isolated slab with 8 metal-atom layers built from bulk ferroelectric Pca21 ZrO2 in the (101) orientation, P ∥ c, 1 H2O(ads) per face, 37 Å² cell; LDA on r2SCAN+rVV10 geometries (remark: the same calculation in r2SCAN+rVV10 missed its lab check; includes the effect of the field from its faces' net charge; it may have no barrier to the lower form; only metastable); energy change from the bare film (per H2O taken up, negative if favorable) -2.138 eV